Simulation summary

We ran PBEsol on Br$_{3}$Fr$_{2}$I$_{2}$Li$_{3}$ in C2/m (remark: doubtful: the cell and its end members may not have kept one structure) and found that its energy of mixing from Fr2Li3I5 and Fr2Li3Br5 in the C2/m structure is 2.763 meV/atom. When BrFr$_{2}$I$_{4}$Li$_{3}$ in C2/m is calculated with HSE06 (remark: doubtful: it includes the strain energy of another functional's geometry), the energy of mixing from Fr2Li3I5 and Fr2Li3Br5 in the C2/m structure is -5.618 meV/atom.